Relaxed structures from a DFT study of these cases:
- atomic S on the ferromagnetic Ni(100) surface; 1.8 S atoms/nm²
- subsurface interstitial S under the ferromagnetic Ni(100) surface; 1.8 S atoms/nm²
- inward diffusion of S at the ferromagnetic Ni(100) surface; 1.8 S atoms/nm²
- outward diffusion of S at the ferromagnetic Ni(100) surface; 1.8 S atoms/nm²
- the transition state for diffusion of S into the ferromagnetic Ni(100) surface; 1.8 S atoms/nm²

They can include metastable forms, forms that only their symmetry keeps from distorting, and reference structures, such as a clean host or a free molecule. Many lattices were held, and may come from another functional. Learned potentials proposed many of the starting structures, and made any amorphous part.

A slab (63 Ni and 1 S atoms, net moment 37.9 μB), relaxed in rev-vdW-DF2 with the first 18 atoms held:
64
Lattice="7.4071 0 0 0 7.4071 0 0 0 24" pbc="T T F"
Ni 0 0 5.5
Ni 2.469 0 5.5
Ni 4.938 0 5.5
Ni 0 2.469 5.5
Ni 2.469 2.469 5.5
Ni 4.938 2.469 5.5
Ni 0 4.938 5.5
Ni 2.469 4.938 5.5
Ni 4.938 4.938 5.5
Ni 1.234 1.234 7.246
Ni 3.704 1.234 7.246
Ni 6.173 1.234 7.246
Ni 1.234 3.704 7.246
Ni 3.704 3.704 7.246
Ni 6.173 3.704 7.246
Ni 1.234 6.173 7.246
Ni 3.704 6.173 7.246
Ni 6.173 6.173 7.246
Ni 0 0 9
Ni 2.469 0 8.999
Ni 4.938 0 9
Ni 0 2.469 9
Ni 2.469 2.469 8.999
Ni 4.938 2.469 9
Ni 0 4.938 8.999
Ni 2.469 4.938 8.999
Ni 4.938 4.938 8.999
Ni 1.235 1.235 10.749
Ni 3.703 1.234 10.749
Ni 6.172 1.235 10.749
Ni 1.233 3.702 10.749
Ni 3.705 3.702 10.749
Ni 6.173 3.704 10.749
Ni 1.233 6.174 10.749
Ni 3.705 6.174 10.749
Ni 6.172 6.172 10.749
Ni 0 0 12.499
Ni 4.938 0 12.499
Ni 0 2.469 12.499
Ni 2.469 2.471 12.501
Ni 4.938 2.469 12.499
Ni 0.002 4.938 12.502
Ni 2.469 4.938 12.48
Ni 4.936 4.938 12.501
Ni 2.469 7.405 12.502
Ni 6.173 1.234 14.23
Ni 1.231 1.235 14.255
Ni 3.707 1.235 14.255
Ni 1.234 3.703 14.253
Ni 3.704 3.703 14.253
Ni 6.172 3.7 14.255
Ni 1.234 6.173 14.253
Ni 3.704 6.173 14.253
Ni 6.172 6.176 14.255
Ni 2.469 2.472 15.938
Ni 0.002 4.938 15.938
Ni 2.469 4.938 15.939
Ni 4.935 4.938 15.938
Ni 2.469 7.405 15.938
Ni 0.025 2.494 16.005
Ni 4.913 2.494 16.005
Ni 0.024 7.383 16.005
Ni 4.913 7.382 16.005
S 6.172 1.235 17.282

A slab (63 Ni and 1 S atoms, net moment 37.1 μB), relaxed in rev-vdW-DF2 with the first 18 atoms held:
64
Lattice="7.4071 0 0 0 7.4071 0 0 0 24" pbc="T T F"
Ni 0 0 5.5
Ni 2.469 0 5.5
Ni 4.938 0 5.5
Ni 0 2.469 5.5
Ni 2.469 2.469 5.5
Ni 4.938 2.469 5.5
Ni 0 4.938 5.5
Ni 2.469 4.938 5.5
Ni 4.938 4.938 5.5
Ni 1.234 1.234 7.246
Ni 3.704 1.234 7.246
Ni 6.173 1.234 7.246
Ni 1.234 3.704 7.246
Ni 3.704 3.704 7.246
Ni 6.173 3.704 7.246
Ni 1.234 6.173 7.246
Ni 3.704 6.173 7.246
Ni 6.173 6.173 7.246
Ni 0.004 2.474 9.004
Ni 2.468 2.475 8.998
Ni 4.933 2.474 9.004
Ni 0.004 4.938 8.998
Ni 2.468 4.938 8.983
Ni 4.932 4.938 8.998
Ni 0.004 7.403 9.004
Ni 2.468 7.403 8.998
Ni 4.933 7.403 9.004
Ni 1.256 1.236 10.741
Ni 3.679 1.236 10.741
Ni 6.171 1.236 10.707
Ni 6.171 3.727 10.741
Ni 6.171 6.151 10.741
Ni 1.248 3.72 10.756
Ni 3.687 3.72 10.756
Ni 1.249 6.158 10.755
Ni 3.686 6.158 10.756
Ni 0.052 2.526 12.461
Ni 4.882 2.526 12.462
Ni 0.053 7.354 12.459
Ni 4.88 7.354 12.46
Ni 2.467 0.021 12.56
Ni 2.467 2.451 12.561
Ni 2.467 4.94 12.553
Ni 4.956 4.94 12.561
Ni 7.385 4.94 12.56
S 6.171 1.234 13.568
Ni 1.231 3.705 14.314
Ni 3.702 3.705 14.314
Ni 1.231 6.176 14.313
Ni 3.702 6.175 14.313
Ni 1.108 1.237 14.379
Ni 3.823 1.236 14.38
Ni 6.17 3.587 14.38
Ni 6.17 6.302 14.379
Ni 6.166 1.248 15.616
Ni 2.465 0.032 15.979
Ni 2.465 2.436 15.978
Ni 2.467 4.938 16.035
Ni 4.969 4.945 15.978
Ni 7.373 4.945 15.978
Ni 0.262 2.741 16.36
Ni 4.666 2.743 16.363
Ni 0.257 7.152 16.355
Ni 4.671 7.15 16.358

A slab (63 Ni and 1 S atoms, net moment 37.1 μB), relaxed in rev-vdW-DF2 with the first 18 atoms held:
64
Lattice="7.4071 0 0 0 7.4071 0 0 0 24" pbc="T T F"
Ni 0 0 5.5
Ni 2.469 0 5.5
Ni 4.938 0 5.5
Ni 0 2.469 5.5
Ni 2.469 2.469 5.5
Ni 4.938 2.469 5.5
Ni 0 4.938 5.5
Ni 2.469 4.938 5.5
Ni 4.938 4.938 5.5
Ni 1.234 1.234 7.246
Ni 3.704 1.234 7.246
Ni 6.173 1.234 7.246
Ni 1.234 3.704 7.246
Ni 3.704 3.704 7.246
Ni 6.173 3.704 7.246
Ni 1.234 6.173 7.246
Ni 3.704 6.173 7.246
Ni 6.173 6.173 7.246
Ni 2.473 0.004 9.004
Ni 4.938 0.005 8.999
Ni 7.402 0.004 9.004
Ni 2.474 2.469 8.999
Ni 4.939 2.469 8.984
Ni 7.402 2.469 8.999
Ni 2.474 4.933 9.005
Ni 4.938 4.933 8.999
Ni 7.402 4.933 9.004
Ni 1.234 1.256 10.742
Ni 1.234 3.68 10.742
Ni 1.234 6.172 10.707
Ni 3.726 6.172 10.741
Ni 6.15 6.172 10.743
Ni 3.72 1.25 10.756
Ni 6.158 1.249 10.758
Ni 3.72 3.687 10.756
Ni 6.158 3.688 10.758
Ni 2.524 0.056 12.459
Ni 7.353 0.052 12.465
Ni 2.524 4.88 12.458
Ni 7.352 4.884 12.464
Ni 0.02 2.468 12.563
Ni 2.45 2.468 12.56
Ni 4.939 2.468 12.555
Ni 4.938 4.957 12.561
Ni 4.938 7.387 12.561
S 1.241 6.171 13.567
Ni 3.702 1.234 14.312
Ni 6.173 1.232 14.315
Ni 3.702 3.702 14.312
Ni 6.173 3.704 14.315
Ni 1.235 1.114 14.38
Ni 1.235 3.824 14.381
Ni 3.572 6.171 14.375
Ni 6.283 6.171 14.381
Ni 1.203 6.171 15.615
Ni 0.037 2.467 15.982
Ni 2.445 2.469 15.982
Ni 4.943 2.468 16.036
Ni 4.924 4.969 15.98
Ni 4.923 7.373 15.98
Ni 2.714 0.257 16.349
Ni 7.125 0.269 16.365
Ni 2.716 4.681 16.35
Ni 7.125 4.666 16.367

A slab (63 Ni and 1 S atoms, net moment 37.4 μB), relaxed in rev-vdW-DF2 with the first 18 atoms held:
64
Lattice="7.4071 0 0 0 7.4071 0 0 0 24" pbc="T T F"
Ni 0 0 5.5
Ni 2.469 0 5.5
Ni 4.938 0 5.5
Ni 0 2.469 5.5
Ni 2.469 2.469 5.5
Ni 4.938 2.469 5.5
Ni 0 4.938 5.5
Ni 2.469 4.938 5.5
Ni 4.938 4.938 5.5
Ni 1.234 1.234 7.246
Ni 3.704 1.234 7.246
Ni 6.173 1.234 7.246
Ni 1.234 3.704 7.246
Ni 3.704 3.704 7.246
Ni 6.173 3.704 7.246
Ni 1.234 6.173 7.246
Ni 3.704 6.173 7.246
Ni 6.173 6.173 7.246
Ni 0.004 2.474 9.004
Ni 2.468 2.474 8.999
Ni 4.933 2.474 9.005
Ni 0.005 4.939 8.999
Ni 2.468 4.939 8.984
Ni 4.933 4.939 8.999
Ni 0.004 7.403 9.004
Ni 2.468 7.402 8.999
Ni 4.933 7.403 9.004
Ni 1.256 1.233 10.743
Ni 3.679 1.234 10.741
Ni 6.172 1.234 10.707
Ni 6.172 3.728 10.741
Ni 6.173 6.151 10.743
Ni 1.25 3.719 10.757
Ni 3.686 3.72 10.754
Ni 1.248 6.158 10.76
Ni 3.688 6.158 10.758
Ni 0.056 2.523 12.46
Ni 4.879 2.527 12.454
Ni 0.05 7.356 12.469
Ni 4.885 7.352 12.463
Ni 2.468 0.019 12.564
Ni 2.468 2.448 12.561
Ni 2.469 4.937 12.555
Ni 4.958 4.938 12.561
Ni 7.388 4.938 12.563
S 6.163 1.247 13.572
Ni 1.236 3.7 14.314
Ni 3.704 3.702 14.313
Ni 1.232 6.173 14.315
Ni 3.706 6.171 14.315
Ni 1.119 1.234 14.382
Ni 3.838 1.233 14.38
Ni 6.173 3.565 14.379
Ni 6.172 6.281 14.383
Ni 6.197 1.196 15.619
Ni 2.476 0.038 15.978
Ni 2.478 2.441 15.98
Ni 2.465 4.944 16.035
Ni 4.967 4.922 15.98
Ni 7.371 4.921 15.979
Ni 4.694 2.707 16.344
Ni 0.268 2.718 16.357
Ni 0.285 7.114 16.377
Ni 4.676 7.128 16.363

A slab (63 Ni and 1 S atoms, net moment 37.4 μB), relaxed in rev-vdW-DF2 with the first 18 atoms held:
64
Lattice="7.4071 0 0 0 7.4071 0 0 0 24" pbc="T T F"
Ni 0 0 5.5
Ni 2.469 0 5.5
Ni 4.938 0 5.5
Ni 0 2.469 5.5
Ni 2.469 2.469 5.5
Ni 4.938 2.469 5.5
Ni 0 4.938 5.5
Ni 2.469 4.938 5.5
Ni 4.938 4.938 5.5
Ni 1.234 1.234 7.246
Ni 3.704 1.234 7.246
Ni 6.173 1.234 7.246
Ni 1.234 3.704 7.246
Ni 3.704 3.704 7.246
Ni 6.173 3.704 7.246
Ni 1.234 6.173 7.246
Ni 3.704 6.173 7.246
Ni 6.173 6.173 7.246
Ni 2.472 0.002 9
Ni 4.936 0 9
Ni 0 2.471 9
Ni 2.471 2.472 9
Ni 4.935 2.472 8.998
Ni 2.473 4.934 8.996
Ni 4.935 4.936 9
Ni 7.405 4.935 9
Ni 0.001 7.406 9.003
Ni 1.244 1.244 10.741
Ni 6.163 1.244 10.729
Ni 1.242 3.704 10.75
Ni 1.241 6.166 10.735
Ni 3.703 6.165 10.75
Ni 6.162 6.163 10.741
Ni 3.702 1.241 10.753
Ni 3.712 3.695 10.763
Ni 6.166 3.705 10.753
Ni 0.006 7.401 12.444
Ni 0.017 2.515 12.498
Ni 2.481 2.463 12.525
Ni 2.483 4.924 12.503
Ni 4.944 4.925 12.525
Ni 0.007 4.96 12.482
Ni 2.447 7.4 12.482
Ni 4.892 7.39 12.499
Ni 4.945 2.461 12.562
S 6.238 1.17 13.954
Ni 1.209 6.198 14.217
Ni 3.583 1.126 14.296
Ni 1.16 1.292 14.283
Ni 3.766 3.641 14.331
Ni 1.297 3.759 14.283
Ni 6.281 3.822 14.295
Ni 3.648 6.11 14.282
Ni 6.116 6.246 14.283
Ni 5.273 2.133 15.743
Ni 7.08 0.326 15.927
Ni 2.504 2.364 15.996
Ni 5.044 4.903 15.996
Ni 0.073 5.213 16.011
Ni 2.193 7.334 16.011
Ni 0.168 2.792 16.133
Ni 2.527 4.881 16.057
Ni 4.614 7.239 16.134
Ni 4.032 3.375 17.319
